First-principles data

r2SCAN+U run on RbCdUBr6 in P-31c finished: m(U) = 2.79 Bohr magnetons
r2SCAN run on Y5HfRh6 in Immm finished: elastic constant C11 = 175 GPa, elastic constant C12 = 108 GPa, elastic constant C13 = 92.3 GPa, elastic constant C22 = 160 GPa, elastic constant C23 = 110 GPa, elastic constant C33 = 167 GPa
r2SCAN+U run on Rb3Np(PO4)2 in P-3m1 finished: average net Bader charge per Rb atom = 0.88 e, average net Bader charge per Np atom = 2.27 e, average net Bader charge per P atom = 3.85 e, average net Bader charge per O atom = -1.58 e
r2SCAN run on UAsS in P4/nmm finished: As–As nearest-neighbor distance = 2.76 Å, shortest U–S bond length = 2.86 Å